Computed values

Within r2SCAN+rVV10, a short-circuited bottom SrRuO3(001) (SrO-terminated) / tetragonal P4mm BaTiO3(001) / top Pd(001) capacitor (17 cation planes thick, ending in TiO2, cubic perovskite SrRuO3 and fcc Pd strained to fit the film, abrupt single-domain model, polarized away from the top interface, reached by spontaneous reversal from the opposite polarity, planes counted from the interface that the polarization points away from) (remark: not checked against measurements) is found to have a mean net Bader charge on the cations of cation layer 13 of 2.29 e, a mean net Bader charge on the cations of cation layer 14 of 1.56 e, a mean net Bader charge on the cations of cation layer 15 of 2.29 e, a mean net Bader charge on the cations of cation layer 16 of 1.56 e and a mean net Bader charge on the cations of cation layer 17 of 2.28 e.